HSE run on CuNi3O4 (space group P4122, tetragonal) finished: wavenumber of the most intense infrared band calculated with HSE06 = 405 1/cm, maximum IR mode intensity calculated with HSE06 = 1921 km/mol per formula unit, volume-normalized sum of all IR mode intensities calculated with HSE06 = 61.88 km/mol per Å³, fraction of the total IR intensity in the strongest line (HSE06) = 42 %, HSE06 maximum zone-center phonon frequency without the non-analytical term correction = 573 1/cm
HSE run on KCuO2 (space group Cmcm), temperature: 300 finished: HSE06 BTE lattice thermal conductivity κL in the best-conducting direction at 300 K = 14.90 W/(m K), mean lattice contribution to the thermal conductivity at 300 K with all elements monoisotopic (Boltzmann equation, HSE06) = 6.63 W/(m K), 4ph share of the total scattering rate of heat-carrying phonons at 300 K (HSE06 phonon BTE) = 15.6 %, κ-weighted median phonon MFP (HSE06, BTE, 300 K) = 8.2 nm, HSE06 lattice thermal conductivity in the a direction at 300 K from the phonon BTE = 1.82 W/(m K), lattice thermal conductivity along the b axis at 300 K from the Boltzmann transport equation with HSE06 = 2.87 W/(m K)
r2SCAN+rVV10 run on CuCdAl3Sb2Te3 (space group Imm2, orthorhombic) finished: magnetic moment = 0.00 μ_B/atom
r2SCAN+rVV10 run on Hg2SbI (space group I-42d, tetragonal) finished: mean atomic volume = 37.9 Å^3/atom
r2SCAN+U run on K3Ni2SbO6 (space group P63/mcm) finished: mean atomic volume = 12.8 Å^3/atom
r²SCAN run on tetragonal WSi2 (space group I4/mmm) finished: formation energy = -0.31 eV per atom; vs lab value: formation enthalpy -91.8 kJ/mol
r²SCAN run on CuPd2Ir3O6 (10-11) surface (space group P-3m1, trigonal) finished: surface energy γ = 1.25 J m⁻²
r2SCAN+rVV10 run on CsRbCd2Br6 (space group R32, rhombohedral) finished: formation energy = -1.45 eV per atom
HSE run on thallium metaphosphate (TlPO3) (space group Pnma, orthorhombic) finished: calculated min. direct gap = 5.35 eV
r²SCAN run on CuMg2AlS4 (space group Pmn21, orthorhombic) (remark: without LO-TO splitting) finished: highest optical phonon frequency at Γ = 449 1/cm
GGA-PBEsol run on SrNi2As (space group R-3m) finished: shear modulus = 35 GPa, Young's modulus (Y) = 93 GPa
r2SCAN+D4 run on ThPo2Te3 (space group Cmcm) finished: formation energy = -0.61 eV per atom
HSE run on CuGe2P3 (space group Cc, monoclinic) finished: calculated min. direct gap = 1.13 eV; vs lab value: CuGe2P3 (E1, F-43m): optical gap 0.9 eV (powder, 300 K, diffuse reflection)
r²SCAN run on calcium metatantalate (CaTa2O6) (space group P42/mnm, tetragonal) finished: formation energy = -3.22 eV per atom
r²SCAN run on CuSn2SbTe4 (space group R3m, rhombohedral) finished: formation energy = -0.16 eV per atom
GGA-PBEsol run on Y4CON2 (space group R-3m, rhombohedral) finished: shear modulus = 101 GPa, Young's modulus (Y) = 248 GPa
r2SCAN+rVV10 run on GeSiS4 (114) surface (space group P-4m2, tetragonal) finished: surface energy γ = 0.47 J m⁻²
r²SCAN run on cesium hexaiodostannate (Cs2SnI6) (space group Fm-3m, cubic), (331) surface (remark: perhaps lowered by a distortion) finished: surface energy γ = 0.08 J m⁻²
r2SCAN+rVV10 run on NdOCl (space group P4/nmm) finished: bulk modulus = 89 GPa
r2SCAN, Reuss's bound at 300 K run on CsB2C12 (space group P6/m, hexagonal) finished: bulk modulus (Reuss bound) at 300 K calculated with r²SCAN = 23.6 GPa
r2SCAN+D4 run on Si2OS3 (space group C2) finished: shear modulus = 27 GPa, Young's modulus (Y) = 64 GPa
r2SCAN+DMFT at 600 K run on Cu2GaO4 (space group R-3m, rhombohedral), double counting: following, bands: r2scan, kelvin: 600 (remark: with mostly assumed scattering) finished: paramagnetic DMFT electronic thermal conductivity at 600 K = 8.8 W/(m K)
r2SCAN+rVV10 run on LiNiGa2 (space group Fm-3m, cubic) finished: median-to-maximum ratio of the plasma frequencies along the three principal axes = 1, planar-surface αs = 36 %, T_vis (daylight, 10 nm thick film) = 25 %, plasmonic quality factor −ε1/ε2 at 633 nm = 0.00, R at 633 nm = 37 %, 633 nm reflectivity contrast between light polarizations = 0 points
r²SCAN run on MgW6O12 (space group R-3, rhombohedral) finished: mean atomic volume = 11.9 Å^3/atom
r²SCAN run on Ag (space group C2/m) finished: shear modulus = 23 GPa, Young's modulus (Y) = 65 GPa; vs lab value: Ag (fcc, Fm-3m): shear modulus 30.3 GPa, Young's modulus 80 GPa (293 K)
r2SCAN+rVV10, from the Fermi surface run on Sr2IrAl (space group R3m, rhombohedral) finished: direction-averaged plasma frequency = 3.36 eV
r²SCAN run on Zr2AsTe (space group P63/mmc, hexagonal) finished: mean atomic volume = 22.8 Å^3/atom
r²SCAN run on CuSc6N4 (110) surface (space group I4/mmm, tetragonal) finished: electron work function = 2.92 eV
AMSET without the carriers' screening of phonons (r2SCAN's bands fitted to HSE06's, with spin-orbit coupling) run on half-Heusler ZrPdPb, temperature: 900, bands: hse06, carriers: holes, doping: 19 finished: polar optical phonon (POP) fraction of intrinsic hole scattering at 900 K = 84 %, inverse hole lifetime due to polar phonons in the impurity-free crystal at 900 K = 38.2 per ps, p-type conductivity at p = 10¹⁹ cm⁻³ and 900 K (AMSET) = 163 S/cm
r2SCAN+U run on TiTaO4 (space group Pc) finished: mean atomic volume = 10.5 Å^3/atom
r²SCAN run on WSi2N4 (space group P63/mmc, hexagonal) finished: crystal density = 6.69 g cm⁻³, energy relative to competing phases = 26 meV/atom, atomization energy per atom = 6.29 eV per atom
GGA-PBEsol run on LiPtGa (0001) surface (space group P-3m1, trigonal) finished: surface energy γ = 1.03 J m⁻²